DFT results

| Compound | Case | Theory | Remark | Energy change on ligand uptake [eV] |
|---|---|---|---|---|
| m-HfO₂(1̄11) fluorinated to 18.3 F per nm² | reaction Hf(CO)* + CO(g) → Hf(CO)2* at a top Hf atom (originally bonded to 6 F; already out on the surface, 6.3 Å from its lattice site), 1.31 nm² supercell with the surface rebuilt | r2SCAN+rVV10 | not checked against measurements; a state may be metastable; the surface has many rebuilt forms, and lower ones may exist; the surface is metastable, as it has a lower form | -0.39 |